First-principles data

hexagonal Hf₄PbO₂ (#194) by r²SCAN => crystal density 13.71 g/cm^3, energy relative to the most stable decomposition products 258 meV per atom, cohesion energy 6.29 eV per atom, electronic DOS g(EF) 0.26 per eV per atom
tetragonal KCu₄TeS₂ (#123) by r²SCAN => crystal density 5.33 g/cm^3, energy relative to the most stable decomposition products -11 meV per atom, cohesion energy 3.56 eV per atom, electronic DOS g(EF) 0.17 per eV per atom